First-principles data

At the PBEsol on r2SCAN+rVV10 geometries level, a substrate-free Hf₀.₅Zr₀.₅O₂ film 8 cation layers thick, cut parallel to the (100) plane of the tetragonal P42/nmc crystal (indexed on a 3.6 × 3.6 × 5.2 Å cell, Hf and Zr in alternate planes, with 1 HCl taken up on each face per 37 Å² cell) (remark: not checked against measurements; the bare film is only metastable) shows an energy change from the bare film (per HCl taken up, negative if favorable) of -2.487 eV.